DFT results

Formula; Symmetry; System; Functional; Surface energy [J/m²]
Ni₇In₂GaN₂; Amm2, orthorhombic; (010)-oriented surface, no spin; DFT-r2SCAN; 1.17
Li17Zn15N16; Cmm2; (201) surface; DFT-r2SCAN; 1.10
CaMgPCl; P3̄m1, trigonal; (0001)-oriented surface; DFT-r2SCAN; 0.02
TiNb₂Co₂NiSi₃; P2₁/c, monoclinic; (101̄)-oriented surface, no spin; DFT-r2SCAN; 2.81